DFT results

At the r2SCAN+SOC level, trigonal Ti3Nb3Al2C4 (P-3m1, no. 164) shows a DOS within ~0.4 eV of EF of 0.299 states/eV per atom.

According to WC, WC-type ZrS has a DOS within ~0.4 eV of EF of 0.231 states/eV per atom.

According to HSE06, Ca2Co2CSi (C2/m) has a DOS within ~0.4 eV of EF of 0.256 states/eV per atom.

According to LDA, Sc3Ru2Rh (P-3m1) has a DOS within ~0.4 eV of EF of 0.588 states/eV per atom and a mixing enthalpy with respect to Pm-3m ScRh and Pm-3m ScRu of -24.67 meV/atom.

According to optB88-vdW, orthorhombic In2Ga2NP2As (Pmm2, no. 25) has a DOS within ~0.4 eV of EF of 0.042 states/eV per atom.

According to r²SCAN, Cd2C (Fm-3m) has a DOS within ~0.4 eV of EF of 0.113 states/eV per atom and a highest zone-center phonon frequency of the computed cell of 381.8 cm-1.

At the SG4 level, Ba3SrCo2Pd2N2 (Fmmm) shows a DOS within ~0.4 eV of EF of 0.492 states/eV per atom.

At the LDA level, monoclinic TiRu2RhAl2 (P2/m, no. 10) shows a DOS within ~0.4 eV of EF of 0.458 states/eV per atom.

According to r²SCAN, trigonal B2Al4N3As3 (P3m1, no. 156) has a DOS within ~0.4 eV of EF of 0.181 states/eV per atom.

According to rVV10, monoclinic Zr3Te3SSe2 (Cm, no. 8) has a DOS within ~0.4 eV of EF of 0.270 states/eV per atom, an isotropic shear modulus μ (Hill approximation) of 18.47 GPa, a Young's modulus E in the Hill approximation of 45.71 GPa, a highest zone-center phonon frequency of the computed cell of 274.1 cm-1, a mixing enthalpy with respect to Cm Zr3S4Se2 and Cm Zr3Te4Se2 of 9.728 meV/atom and a VRH Poisson's ratio of 0.237.

At the PBEsol level, tetragonal YNb2Ru3 (P4/mmm, no. 123) shows a DOS within ~0.4 eV of EF of 0.869 states/eV per atom.

According to HSE06, tetragonal NiPdZn2As2 (P-4m2, no. 115) has a DOS within ~0.4 eV of EF of 0.243 states/eV per atom.